Calculated properties

## hydroxylated α-Al2O3(0001), with 15.3 bridging OH per nm², reaction O-H* + (O)2InMe* → (O)3In* + CH4 (later ligand exchange; following O-H* + InMe3 → O-InMe2* + CH4 and then O-H* + O-InMe2* → (O)2InMe* + CH4; the grafted In is bonded to two O and one OH of the surface), 1.37 nm² cell
r2SCAN+rVV10 results
remark: not checked against measurements
reaction energy to the separated products: 1.39 eV
ΔE_rxn to the adsorbed products, prior to product desorption: 1.09 eV
energy of desorption of the volatile reaction product: 0.30 eV

## the reaction CH3CH(CH3)NCCH3* → CH3CH(CH3)NCCH2* + H* on Ni/Si-terminated NiSi(010) (axes b < a < c)
RPBE//rev-vdW-DF2 results
remark: not checked against measurements
reaction energy with each species adsorbed separately: 0.22 eV

## W(110) clean surface, reaction Me* + H* → CH4 (ligand's removal by adsorbed hydrogen; following CH4 → Me* + H*), 1.13 nm² cell
r2SCAN+rVV10 results
remark: not checked against measurements
reaction energy to the separated products: 1.27 eV
reaction energy with products still adsorbed: 1.11 eV
desorption energy of the volatile product: 0.15 eV

## HI_ads → H_ads + I_ads on Mo5Si3(110), Si-terminated
r2SCAN+rVV10//rev-vdW-DF2 results
remark: not checked against measurements
reaction energy with each species adsorbed separately: -2.09 eV

## CHCCHCHO(a) → CCHCHO(a) + CH(a) on the platinum (111) surface
optB88-vdW//rev-vdW-DF2 results
remark: not checked against measurements
reaction energy with each species adsorbed separately: -0.65 eV

## the reaction cyclo[CH2CH2CHCHCH]* → CpH* + H* on Rh(100)
rev-vdW-DF2 results
remark: not checked against measurements
reaction energy with each species adsorbed separately: -0.53 eV

## amorphous SiO2 with a surface OH density of 4.1 nm⁻², reaction O-H* + MgCp2 → O-Mg(C5H5)* + CpH (first ligand exchange), 1.45 nm² cell
HSE06-D3(BJ)//r2SCAN+rVV10 with a ωB97M-V cluster correction results
remark: not checked against measurements; one patch of a glass that a learned potential made; the reference surface relaxed to a lower form
reaction energy with reactants and products at infinite separation: -0.96 eV
ΔE (separated reactants → adsorbed products, before desorption): -1.66 eV
energy of desorption of the volatile reaction product: 0.70 eV

## AlN(10-10) surface with one NH2 bonded to each topmost Al atom and one H to each topmost N atom, reaction N-H* + ZrCl4 → N-ZrCl3* + HCl (first ligand exchange), 0.93 nm² cell
rev-vdW-DF2//r2SCAN+rVV10 results
remark: not checked against measurements; other bonds change too
reaction energy with reactants and products at infinite separation: -0.39 eV
ΔE (separated reactants → adsorbed products, before desorption): -1.97 eV
energy of desorption of the volatile reaction product: 1.58 eV

## reaction H2* + F* → HF* + H* on Si-terminated ZrSi2(021) (axes c < a < b)
RPBE//rev-vdW-DF2 results
remark: not checked against measurements
reaction energy with each species adsorbed separately: 0.54 eV

## Na2Si2O5 (amorphous), reaction Na-O + HF → Na-F + H-O of one molecule with one Na-O bond, at one 2.23 Å bond picked as typical, with the attacked Na bonded to 5 O, and the leaving O to 1 Si and 3 Na at angles of 97°, 97° and 134° to the bond
PBE0-D3(BJ) on r2SCAN+rVV10 geometries results
remark: the same calculation in r2SCAN+rVV10 missed its lab check on reaction energies; a learned potential made the glass; other bonds change too; the search is unsure in glasses with a metal; the molecule falls apart with no barrier; the attacked bond doesn't fully break
overall reaction energy from the free gas molecule and guest-free glass to the product (negative if downhill): -0.89 eV

## Langmuir–Hinshelwood reaction of Ta(CH3O)5(NH)* with H* yielding Ta(CH3O)4(NH)* and CH3OH* on N-terminated epsilon-TaN(10-11)
rev-vdW-DF2 results
remark: this method puts whole depositions too far uphill
reaction energy with each species adsorbed separately: 0.43 eV

## Si40C44H60 model of a-SiC:H at 42 at% H, reaction Si-CH3 + HBr → Si-Br + CH4 of one molecule with one Si-CH3 bond, at one 1.89 Å bond picked for a low product, with the attacked Si bonded to 4 C, and the leaving C to 3 H and 1 Si at angles of 104°, 109° and 122° to the bond
PBE0-D3(BJ) on r2SCAN+rVV10 geometries results
remark: the same calculation in r2SCAN+rVV10 missed its lab check on reaction energies; the glass is a bond-switching model
ΔE_rxn (vs. free molecule + empty glass, by-product removed to the gas phase, negative = favourable): -1.37 eV

## the reaction NiCp(NO)* + H* → Ni(NO)* + CpH* on Al-terminated NiAl(100)
rev-vdW-DF2 results
remark: this method puts whole depositions too far uphill; an adsorbate's ring lies on the surface, and has nearly left its metal
reaction energy with each species adsorbed separately: -0.24 eV

## the reaction CHC* → C2* + H* on Al/Rh-terminated RhAl(110) precovered with 15.8 Al per nm², 1.01 nm² cell
RPBE//rev-vdW-DF2 results
remark: not checked against measurements; the surface itself rearranges; an adsorbed state may be short-lived
reaction energy with each species adsorbed separately: 0.47 eV

## 4H-SiC(0001), with one H on each top Si atom, etch step (*C)3Si• + Cl2(g) → (*C)3SiCl + Cl(g) (the dangling bond taking Cl from Cl2), 0.98 nm² cell
HSE06-D3(BJ)//r2SCAN+rVV10 with a CCSD(T) cluster correction results
remark: not checked against measurements; its electronic state is in doubt; on the hexagonally stacked one of this polytype's two terraces; without the halogen atom's spin-orbit coupling
energy of the adsorbed products relative to the separated reactants: -2.64 eV

## reaction HCOOH* → HCO* + OH* on Ir(211) precovered with 1.6 hfac per nm², 1.82 nm² cell, hfac: hexafluoroacetylacetonate
RPBE//rev-vdW-DF2 results
remark: not checked against measurements
reaction energy with each species adsorbed separately: -0.50 eV

## the reaction Zr(CH3)Cp2* → ZrCp2* + CH3* on Al-terminated D023-ZrAl3(110)
RPBE//rev-vdW-DF2 results
remark: this method puts whole depositions too far uphill
reaction energy with each species adsorbed separately: 0.08 eV

## organosilicate glass (SiCOH) with CH3/Si = 1 (Si22C22O33H66 model), reaction Si-O + H2S → Si-SH + H-O of one molecule with one Si-O bond, mean over 3 typical bonds
r2SCAN+rVV10 results
remark: this method missed its lab check on reaction energies; the glass is a bond-switching model
overall reaction energy from the free gas molecule and guest-free glass to the product (negative if downhill): 0.85 eV

## the reaction SiH3Cl* → SiH2Cl* + H* on Si-terminated PtSi(011) (axes b < a < c) precovered with 3.8 CH2CHCH2 per nm², 1.58 nm² cell
r2SCAN+rVV10//rev-vdW-DF2 results
remark: not checked against measurements
reaction energy with each species adsorbed separately: -0.56 eV

## Si(110) slab with the remaining surface sites capped by H atoms, reaction I* + H* → HI(g) (recombinative desorption) at two bonded surface atoms (Si-I and Ge-H), 1.25 nm² cell
r2SCAN+rVV10 results
remark: not checked against measurements
reaction energy to the separated products: 2.73 eV
ΔE_rxn to the adsorbed products, prior to product desorption: 2.40 eV
energy of desorption of the volatile reaction product: 0.32 eV

## SiCl3N(CH3)2* → N(CH3)2* + SiCl3* on Co/Si-terminated CoSi2(110)
RPBE//rev-vdW-DF2 results
remark: not checked against measurements
reaction energy with each species adsorbed separately: -0.57 eV

## decomposition of Si2H6* to SiH3SiH2* + H* over silicon-terminated tetragonal WSi2(112) with preadsorbed chlorine (8.0 atoms/nm²), 1.24 nm² cell
optB88-vdW//rev-vdW-DF2 results
remark: not checked against measurements; the surface itself rearranges; the layer rearranges into a lower form than its reference; the layer rearranges into a higher form than its reference, and a lower one may exist; the layer has a lower arrangement that the search missed; may include a further rebuilding of the surface
reaction energy with each species adsorbed separately: 0.62 eV

## (100) surface of β-ZrF4 with one ZrF4 unit added, ligand transfer F* + AlCl(CH3)2 → CH3* + AlFCl(CH3), which hands CH3 to the added Zr atom (originally bonded to 6 F), 1.54 nm² cell
RPBE//r2SCAN+rVV10 results
remark: not checked against measurements; a surface atom is also pulled from its site; the product has a lower form
ΔE (separated reactants → separated products): 0.67 eV
energy to desorb the gaseous product: 1.10 eV

## Al(CH3)3Cl(a) → Al(CH3)2Cl(a) + CH3(a) on the nickel (111) surface
optB88-vdW//rev-vdW-DF2 results
remark: this method puts whole depositions too far uphill; a bond is so stretched that an adsorbate may be little more than its pieces; a pose with a barely broken bond is lower
reaction energy with each species adsorbed separately: -0.31 eV